Simulation summary

Formula  Space group  System  Theory  Remark  Result
YScAl<sub>2</sub>N<sub>4</sub>  No. 25  biaxial ε<sub>∥</sub> = -1%, (001) plane  LDA  -  conduction-band effective mass 0.34 m₀
MnFe<sub>2</sub>Pd<sub>2</sub>Ni<sub>7</sub>  No. 99  -  PET-OMat-S (machine-learned potential)  without LO-TO splitting  ω<sub>max</sub>(Γ) 272 cm-1